{"formula": "CH3C(O)CHC(CH2)O surface species on a CoSi2(111) slab with silicon termination", "xc": "rev-vdW-DF2", "remark": "this method missed its lab check", "formation energy referenced to gas-phase CH4, H2O and H2 [eV]": 4.35}
{"formula": "Mo(N(CH3)2)4(NH3) adsorbed on Mo/N-terminated β-Mo2N(001)", "xc": "optB88-vdW//rev-vdW-DF2", "remark": "the same calculation in rev-vdW-DF2 missed its lab check; some starts fell apart, so it may be short-lived", "reaction energy to form it from solid molybdenum and gaseous CH4, NH3 and H2 [eV]": 4.38}
{"formula": "O(ads) on Mo(110) predosed with Br to 5.3 atoms per nm²", "case": "supercell area of 1.12 nm²", "xc": "optB88-vdW//rev-vdW-DF2", "remark": "the same calculation in rev-vdW-DF2 missed its lab check on clean surfaces", "E_f (vs. H2O(g), H2(g)) [eV]": -1.52, "E_ads − E_ads(clean surface), positive if weaker [eV]": 0.39}
{"formula": "RuF adsorbed on Ru(0001) already carrying 5.9 N adatoms per square nanometre", "case": "supercell area of 1.02 nm²", "xc": "optB88-vdW//rev-vdW-DF2", "remark": "the same calculation in rev-vdW-DF2 missed its lab check on clean surfaces", "formation energy E_f with respect to solid ruthenium and gaseous HF and H2 [eV]": 0.70, "E_ads − E_ads(clean surface), positive if weaker [eV]": 0.58}
{"formula": "Ni(CH2CHCH2)Cp adsorbed on Ni/Si-terminated NiSi(111) precovered with 13.0 Si per nm²", "case": "supercell area of 1.16 nm²", "xc": "RPBE//rev-vdW-DF2", "remark": "the same calculation in rev-vdW-DF2 missed its lab check on clean surfaces", "formation energy (against Ni(CH2CHCH2)Cp(g)) [eV]": 0.35}
{"formula": "Co(0001) slab carrying adsorbed Co(cyclo[CCHCHCHCH])", "xc": "optB88-vdW//rev-vdW-DF2", "remark": "the same calculation in rev-vdW-DF2 missed its lab check", "formation energy E_f with respect to solid cobalt and gaseous CH4 and H2 [eV]": 5.88}
{"formula": "C2 adsorbed on Si-terminated ZrSi2(021) (axes c < a < b)", "xc": "rev-vdW-DF2", "remark": "this method missed its lab check", "E_f (vs. CH4(g), H2(g)) [eV]": 3.23}
{"formula": "Al[CH3CH(CH2)CH3]2 adsorbate on Al3Sc(111) with mixed Al/Sc termination", "xc": "RPBE//rev-vdW-DF2", "remark": "the same calculation in rev-vdW-DF2 missed its lab check", "formation energy E_f with respect to solid aluminum and gaseous CH4 and H2 [eV]": 6.13}
{"formula": "single hydrogen atom at an oxygen vacancy site in amorphous In-Ga-Zn oxide, cation ratio In:Ga:Zn = 4:1:1", "case": "site average, EF at the conduction-band edge, referenced to ½O2 and ½H2", "xc": "HSE06 (relaxed in HSE06)", "remark": "a learned potential made the glass; not checked against measurements", "defect formation energy E^f[X^q] for q = +1 [eV]": 2.96}
{"formula": "interstitial O near the interface of amorphous Al2O3 on amorphous InGaZn4O7", "case": "0.3 Å into the amorphous Al2O3 from interface 2, bonded to 1 Al + 1 O at charge 0, bonded to 2 Al + 1 Ga at charge -2, Fermi level at the VBM of amorphous InGaZn4O7, against O2 molecules", "xc": "r2SCAN", "remark": "one site in one model; not converged with the cell's size; not checked against measurements", "E^f (q = -1) [eV]": 1.26, "E^f (q = -2) [eV]": 1.89}
{"formula": "SiCl2I surface species on a TaSi2(10-12) slab with silicon termination", "xc": "r2SCAN+rVV10//rev-vdW-DF2", "remark": "the same calculation in rev-vdW-DF2 missed its lab check", "ΔE_form (ref. HCl(g), SiH4(g), HI(g), H2(g)) [eV]": -3.50}
{"formula": "H(ads) on Ir(111) predosed with O to 9.7 atoms per nm²", "case": "supercell area of 1.03 nm²", "xc": "rev-vdW-DF2", "remark": "this method missed its lab check on clean surfaces; the layer rearranges into a higher form than its reference, and a lower one may exist; the search may have missed a lower arrangement of the layer", "formation energy referenced to gas-phase H2 [eV]": -0.05, "E_ads − E_ads(clean surface), positive if weaker [eV]": 0.45}